Simulation summary

| Compound | Symmetry | System | Theory | Vacuum work function [eV] |
|---|---|---|---|---|
| Ga5LaNi2 (001) surface | Immm, #71 | no spin | r²SCAN | 3.7 |
| Ni3Si4 (211) surface | Pnma, #62 | no spin | r²SCAN | 4.8 |